DFT results

| crystal | symmetry | case | functional | DOS near EF (about ±0.4 eV) [states/eV per atom] |
|---|---|---|---|---|
| NbRh | P4/mmm | - | DFT (PBEsol) | 0.858 |
| NbTa2W4 | Cm, #8 | neutral W_Ta (14-fold site), 28-atom cell | r2SCAN+D3(BJ) | 0.581 |